Calculated properties

gaseous SiMe(NEt2) (name: (diethylamido)(methyl)silicon) was studied in binary-encounter-Bethe (BEB) theory on G0W0 levels//ωB97X-D3(BJ) (remark: not checked against measurements), where its electron-impact TICS at 10 eV equals 0.691 Å², its electron-impact TICS at 12 eV equals 1.58 Å², its electron-impact TICS at 15 eV equals 3.73 Å², its electron-impact TICS at 20 eV equals 8.58 Å², its electron-impact TICS at 30 eV equals 15.4 Å² and its electron-impact TICS at 50 eV equals 20.5 Å².

Within binary-encounter-Bethe (BEB) theory on Hartree-Fock orbitals with an ωB97M-V threshold, gaseous Sb(NHMe)3 (name: tris(methylamido)antimony) (remark: not checked against measurements) is found to have an electron-impact TICS at 10 eV of 0.499 Å², an electron-impact TICS at 12 eV of 1.45 Å², an electron-impact TICS at 15 eV of 3.31 Å², an electron-impact TICS at 20 eV of 7.48 Å², an electron-impact TICS at 30 eV of 13.7 Å² and an electron-impact TICS at 50 eV of 18.8 Å².

Within binary-encounter-Bethe (BEB) theory on G0W0 levels//ωB97X-D3(BJ), gaseous ReO2Cl (name: chlorodioxorhenium) (remark: not checked against measurements) is found to have an electron-impact TICS at 10 eV of 0.0344 Å², an electron-impact TICS at 12 eV of 0.282 Å², an electron-impact TICS at 15 eV of 1.11 Å², an electron-impact TICS at 20 eV of 3.49 Å², an electron-impact TICS at 30 eV of 6.82 Å² and an electron-impact TICS at 50 eV of 9.79 Å².

gaseous IrMeF (name: fluoro(methyl)iridium) was studied in binary-encounter-Bethe (BEB) theory on G0W0 levels//ωB97X-D3(BJ) (remark: not checked against measurements; a ground state's spin is unsure), where its electron-impact TICS at 10 eV equals 0.182 Å², its electron-impact TICS at 12 eV equals 0.893 Å², its electron-impact TICS at 15 eV equals 2.14 Å², its electron-impact TICS at 20 eV equals 4.52 Å², its electron-impact TICS at 30 eV equals 7.77 Å² and its electron-impact TICS at 50 eV equals 10.4 Å².